Computed values

formula & symmetry & case & theory & remark & result \\
\hline
trigonal Bi$_2$Hf$_4$N$_3$ & P$\bar{3}$m1, #164 & - & r2SCAN meta-GGA & - & average volume per atom 17.1 Å3/atom \\
(310)-oriented orthorhombic BiRu$_3$Sb$_5$ surface & Pmn2$_1$, #31 & - & r2SCAN meta-GGA & on (310), next to Ru & r2SCAN E$_{act}$ for H$_2$_ads dissociation 0.03 eV; DFT-r2SCAN transition-state energy for bond cleavage in H$_2$ -0.70 eV; dissociative chemisorption energy of H$_2$ with fragments on neighbouring sites at the r²SCAN level -0.73 eV \\
ZrTa2N4 & Cmcm & (023) surface & the study of adsorption in HSE06+D4 (starting from r2SCAN's structures) & - & HSE06+D4 adsorption energy of hydrogen -1.26 eV \\
(122)-oriented triclinic Ga$_3$S$_{11}$TeY$_{15}$ surface & P1, #1 & - & r2SCAN meta-GGA & on the first side of (122), N next to Y, H to Ga and Y & r2SCAN E$_{act}$ for NH$_3$_ads dissociation 0.91 eV; dissociative chemisorption energy of NH$_3$ with fragments on neighbouring sites at the r²SCAN level -1.20 eV; DFT-r2SCAN transition-state energy for bond cleavage in NH$_3$ -0.15 eV \\
monoclinic O$_{46}$W$_{11}$Y$_8$ & P2, #3 & - & r2SCAN+U & - & calculated bandgap 1.72 eV \\
tetragonal OsTi$_2$ & I4/mmm, #139 & - & r2SCAN meta-GGA & - & mass density 10.33 g/cm^3; formation energy with respect to competing phases 44 meV per atom; cohesive energy per atom 6.36 eV atom⁻¹; total DOS at the Fermi energy 1.04 per eV per atom \\
hexagonal HfN$_4$ScTi$_2$ & P6$_3$/mmc, #194 & - & r2SCAN meta-GGA & - & mass density 7.48 g/cm^3; formation energy with respect to competing phases 54 meV per atom; cohesive energy per atom 6.84 eV atom⁻¹; total DOS at the Fermi energy 0.38 per eV per atom \\
spinel Ga$_2$O$_4$Zn & - & - & HSEsol & - & formation energy -1.98 eV atom⁻¹ \\